Task: estimate the r2SCAN+rVV10 result for I4/mmm Hf3Te2(001) on P21/m HfTe3(001).
Answer: work of separation W_sep 0.34 J/m^2, closest atomic contact across the interface 3.76 Å and contact potential Vc -0.82 eV